Compound & Symmetry & Case & Theory & Remark & Result \\
\hline
monoclinic WP2 & - & +3% biaxial strain parallel to (100) & DFT-LDA & - & average DOS within approximately ±0.2 eV of the Fermi level 0.304 states/eV per atom \\
trigonal VTe2 & P-3m1 & - & DFT-LDA & - & average DOS within approximately ±0.2 eV of the Fermi level 0.857 states/eV per atom; avg. Fermi velocity vF 3.003 10⁵ m/s; largest atomic spin magnetic moment 0.000 Bohr magnetons \\
tetragonal HfTa2N & P4/nmm & pressurized to 6 GPa & r2SCAN meta-GGA & - & average DOS within approximately ±0.2 eV of the Fermi level 0.610 states/eV per atom \\
hexagonal BaPd2Al3 & P6/mmm & - & BLYP & doubtful: it relaxed to a cell whose proportions differ from the given one's by over 8% & average DOS within approximately ±0.2 eV of the Fermi level 0.658 states/eV per atom \\
PtTiCu2 & Cmmm & - & optB86b-vdW & - & average DOS within approximately ±0.2 eV of the Fermi level 0.594 states/eV per atom; avg. Fermi velocity vF 3.670 10⁵ m/s \\
orthorhombic InAlBi2 & Pmmn & - & optB86b-vdW & - & average DOS within approximately ±0.2 eV of the Fermi level 0.410 states/eV per atom \\
rhombohedral Ir4NiSi2 & R-3m & - & rev-vdW-DF2 & - & average DOS within approximately ±0.2 eV of the Fermi level 0.590 states/eV per atom \\
TiV3 & Cmcm & - & DFT (PBEsol) & - & average DOS within approximately ±0.2 eV of the Fermi level 1.693 states/eV per atom \\